interstitial H near the interfaces of the HfO2/SiO2 stack on Si(001), 0.5 Å deep in a-SiO2 beyond interface no. 4 (lower Si(001) face), attached to 1 O at charge state +1, to 1 Si at charge state -1 by hybrid DFT (HSE06) (remark: one site in one model; its depth differs with its charge) → net spin magnetic moment in charge state +1 0.00 μ_B, H–O bond length, the shortest bond of the H atom, in charge state +1 0.970 angstrom, IAO charge of the H atom, charge state +1 0.39 e
Si vacancy near the interface of nitrided SiO2 on Si0.75Ge0.25(110) strained to Si, in the Si0.75Ge0.25, 8.5 Å away from interface 1, site bonded to 3 germanium and 1 silicon atoms by hybrid DFT (HSE06) (remark: one site in one model) → net spin magnetic moment in charge state +2 0.00 μ_B, shortest Si-Ge internuclear distance across the vacancy with the defect in charge state +2 3.75 angstrom
one O2 molecule on free-standing monolayer h-BN, 13-atom hole (three rings about one B), 9 rim atoms each with one H, physisorbed by HSE06-D3(BJ) on r2SCAN+rVV10 geometries → total m_spin 2 μ_B, calculated Eg at Γ (92-atom periodic sheet) 2.22 eV
interstitial O near the interface of SiO2 on the polar faces of GaN, 0.2 Å into the GaN from interface 1, the Ga face, (0001), of GaN against SiO2, bonded to 2 Ga + 1 N at charge +2, bonded to 3 Ga at charge -2 by hybrid DFT (HSE06) (remark: one site in one model) → net spin magnetic moment in charge state +2 2 μ_B, O–N bond length, the shortest bond of the O atom, in charge state +2 1.245 angstrom, IAO charge of the O atom, charge state +2 -0.18 e, maximum Hirshfeld spin moment on a single atom (N), charge state +2 1.02 μ_B
one H atom on a free-standing trigonal prismatic (1H) WSe2 monolayer with one top-plane Se atom removed, landing geometry for approach from above by HSE06-D3(BJ) on r2SCAN+rVV10 geometries → total m_spin 1 μ_B, calculated Eg at Γ (80-atom periodic sheet) 1.19 eV
a Si vacancy near the interface of SiO2 on Si(111), 1.9 Å into the Si from interface 1, at a site bonded to 4 Si by hybrid DFT (HSE06) (remark: one site in one model) → net spin magnetic moment in charge state +2 0.00 μ_B, minimum silicon–silicon separation across the vacancy in the +2 charge state 2.78 angstrom
an O vacancy with added H near the interface of SiO2 on the polar faces of 4H-SiC, 5.0 Å into the amorphous SiO2 from interface 1, the Si face, (0001), of 4H-SiC against SiO2 by hybrid DFT (HSE06) (remark: one site in one model; the passivant doesn't stay bonded at the defect; its depth differs with its charge) → net spin magnetic moment in charge state +2 1 μ_B, H–O bond length, the shortest bond of the H atom, in charge state +2 1.000 angstrom, IAO charge of the H atom, charge state +2 0.43 e, maximum Hirshfeld spin moment on a single atom (Si), charge state +2 0.65 μ_B
O_i close to the Si(001)–Si2N2O boundary, 0.3 Å into the Si from interface 2, bonded to 2 Si at charge 0, bonded to 2 Si at charge -2 by hybrid DFT (HSE06) (remark: one site in one model) → net spin magnetic moment in charge state 0 0.00 μ_B, O–Si bond length, the shortest bond of the O atom, in charge state 0 1.584 angstrom, IAO charge of the O atom, charge state 0 -0.90 e
O vacancy with added H and F near the interface of monoclinic HfO2(001) on amorphous SiO2, at a depth of 0.2 Å in monoclinic HfO2 from interface 1 by hybrid DFT (HSE06) (remark: one site in one model) → net spin magnetic moment in charge state -2 0.00 μ_B
an N dangling bond (backed by two Si) with added H near the interface of Si3N4 on the polar faces of Al0.25Ga0.75N, 5.3 Å into the amorphous Si3N4 from interface 1, the metal face, (0001), of Al0.25Ga0.75N against Si3N4 by hybrid DFT (HSE06) (remark: one site in one model) → net spin magnetic moment in charge state 0 0.00 μ_B
missing O atom near the interface of a HfO2 film on GaAs(110), 0.0 Å deep in GaAs, measured from interface 1 (upper (110) face of GaAs against HfO2), 1 Ga + 1 Hf neighbours by hybrid DFT (HSE06) (remark: one site in one model) → net spin magnetic moment in charge state +1 1 μ_B, shortest Ga-Hf internuclear distance across the vacancy with the defect in charge state +1 3.44 angstrom, maximum Hirshfeld spin moment on a single atom (Ga), charge state +1 0.32 μ_B
an As vacancy near the interface of pseudomorphic In0.5Al0.5As on In0.5Ga0.5As(001), 6.6 Å into the In0.5Ga0.5As from interface 1, at a site bonded to 2 Ga + 2 In by hybrid DFT (HSE06) (remark: one site in one model) → net spin magnetic moment in charge state 0 1 μ_B, minimum indium–indium separation across the vacancy in the 0 charge state 3.01 angstrom, maximum Hirshfeld spin moment on a single atom (Ga), charge state 0 0.33 μ_B
complex of hydrogen with silicon-site boron close to where HfO2 meets (001)-oriented Si, at a depth of 3.1 Å in Si, measured from interface 1 between its upper (001) face and HfO2 by hybrid DFT (HSE06) (remark: one site in one model; the passivant doesn't stay bonded at the defect) → net spin magnetic moment in charge state -2 0.00 μ_B
one F atom on free-standing monolayer 1H-WS2 with two S vacancies, one in each face and as close as they can be, where it lands by RPBE-D3(0) on r2SCAN+rVV10 geometries → total m_spin 1 μ_B
one Br atom on free-standing monolayer 1H-WS2 with two S vacancies, one in each face and as close as they can be, at the point of landing by HSE06-D3(BJ) on r2SCAN+rVV10 geometries → total m_spin 1 μ_B, calculated Eg at Γ (79-atom periodic sheet) 1.06 eV
H interstitial adjacent to the In-terminated InAs(001)/HfO2 interface, 7.1 Å into the InAs from interface 2, the lower cation-terminated (001) face of InAs against HfO2, bonded to 1 As at charge +1, bonded to 1 In at charge -1 by hybrid DFT (HSE06) (remark: one site in one model; its depth differs with its charge) → net spin magnetic moment in charge state +1 0.00 μ_B, H–As bond length, the shortest bond of the H atom, in charge state +1 1.529 angstrom, IAO charge of the H atom, charge state +1 -0.05 e
vacant Ga site holding 3 added H near the interface between amorphous SiO2 and the amorphous InGaZnO4 beneath it, at a depth of 2.6 Å in amorphous InGaZnO4 from interface 1 by hybrid DFT (HSE06) (remark: one site in one model) → net spin magnetic moment in charge state +1 1 μ_B, maximum Hirshfeld spin moment on a single atom (O), charge state +1 0.88 μ_B
O vacancy with added H near the amorphous Al2O3/amorphous SiO2 interface, at a depth of 2.1 Å in amorphous Al2O3 from interface 1 by hybrid DFT (HSE06) (remark: one site in one model; the defect moves or rebonds away from this site) → net spin magnetic moment in charge state -1 0.00 μ_B, H–Al bond length, the shortest bond of the H atom, in charge state -1 1.581 angstrom, IAO charge of the H atom, charge state -1 -0.20 e
nitrogen on the oxygen site near the interface of a-HfO2 on a-In3GaZn2O8, at a depth of 0.5 Å in amorphous HfO2 from interface 1, with 2 Hf, 1 In and 1 Zn nearest neighbors by hybrid DFT (HSE06) (remark: one site in one model) → net spin magnetic moment in charge state +4 1 μ_B, N–O bond length, the shortest bond of the N atom, in charge state +4 1.305 angstrom, IAO charge of the N atom, charge state +4 0.11 e, maximum Hirshfeld spin moment on a single atom (N), charge state +4 0.54 μ_B
oxygen vacancy with an added nitrogen atom near the interface of Al2O3 deposited on Al0.25Ga0.75N(0001), Al2O3/Al0.25Ga0.75N interface #1 (Ga-polar, (0001)), 0.8 Å on the amorphous Al2O3 side by hybrid DFT (HSE06) (remark: one site in one model) → net spin magnetic moment in charge state +2 1 μ_B, shortest bond length of the N atom, to N, charge state +2 1.393 angstrom, IAO charge of the N atom, charge state +2 -0.39 e, maximum Hirshfeld spin moment on a single atom (N), charge state +2 0.53 μ_B
single Br atom on free-standing 1L h-BN with a one-ring hexavacancy, at the point of landing by RPBE-D3(0) on r2SCAN+rVV10 geometries → total m_spin 1 μ_B
N on O's site with added H near the interface of amorphous Al2O3 on ZnO(11-20), 2.3 Å into the ZnO from interface 1 by hybrid DFT (HSE06) (remark: one site in one model) → net spin magnetic moment in charge state 0 0.00 μ_B
W vacancy near the amorphous HfO2/monolayer WS2 interface, 3.1 Å inside the 1L-WS2 from interface 2, site with 6 bonds to S by HSE06+D3(BJ) (remark: one site in one model; the carrier is trapped on other atoms nearby) → net spin magnetic moment in charge state -3 1 μ_B, minimum sulfur–sulfur separation across the vacancy in the -3 charge state 3.02 angstrom, maximum Hirshfeld spin moment on a single atom (W), charge state -3 0.32 μ_B
O vacancy near the interface of a-Al2O3 on In2O3(001) in the bixbyite (Ia-3) structure, 5.1 Å deep in the a-Al2O3 layer measured from interface 2, bonded to 3 Al by hybrid DFT (HSE06) (remark: one site in one model) → net spin magnetic moment in charge state +1 1 μ_B, minimum aluminum–aluminum separation across the vacancy in the +1 charge state 3.02 angstrom, maximum Hirshfeld spin moment on a single atom (Al), charge state +1 0.35 μ_B